Computed values

| Formula | Symmetry | Case | Theory | Remark | Isotropic ²⁹Si hyperfine parameter A_iso [MHz] | Axial spin-dipolar term b of the ²⁹Si A-tensor (A∥ = a_iso + 2b) [MHz] |
|---|---|---|---|---|---|---|
| Si | - | (Si_i–Sn_Si) defect complex, charge +1, spin 1/2, about Cs symmetry, nucleus: Si with 4 Si at 2.38 to 2.39 Å, 2.77 Å from the atom with the most spin | r2SCAN on HSE06 geometries | this charge is never the stable one; the isotropic part lacks core polarization | -105 | 0.81 |
| alpha-quartz SiO2 | P3221 | C on Si's site next to interstitial Cu, charge 0, spin 1/2, about C2 symmetry, nucleus: Si with 4 O at 1.59 to 1.67 Å, 3.76 Å from the atom with the most spin, mean of 2 alike | HSE06 | the isotropic part lacks core polarization | 0.83 | -0.29 |
| sinoite (N2OSi2) | - | (Vac_N–C_N) defect complex, charge -1, spin 1/2, about C1 symmetry, nucleus: Si with 1 O at 1.62 Å and 3 N at 1.70 to 1.72 Å, 2.95 Å from the atom with the most spin | PBEsol on HSE06 geometries | the isotropic part lacks core polarization | -34.9 | -2.28 |
| 4H-SiC | P63mc | F on C's site next to a vacancy of Si, 4H polytype, charge +2, spin 3/2, on the hexagonal site of Si and the quasi-cubic site of C, about Cs symmetry, nucleus: Si with 4 C at 1.85 to 1.90 Å, 1.85 Å from the atom with the most spin, mean of 2 alike, the lower in isotropic coupling's size of 2 such | DD-PBE0 on HSE06 geometries | a state with opposed spins is lower; not HSE06's ground state; the isotropic part lacks core polarization | 10.2 | 0.10 |
| β-Si3N4 | P63/m | Ge on Si's site next to interstitial H, charge 0, spin 1/2, about Cs symmetry, nucleus: Si with 4 N at 1.71 to 1.77 Å, 2.77 Å from the atom with the most spin, mean of 2 alike | r2SCAN on HSE06 geometries | this charge is never the stable one; the isotropic part lacks core polarization | 1.58 | -1.12 |